Compound; Functional; Remark; Adsorption energy relative to the free atom (negative = bound) [eV]
Bi adatom on Rh(100); RPBE; the same calculation in r2SCAN+rVV10 missed its lab check on metal adatoms; -4.195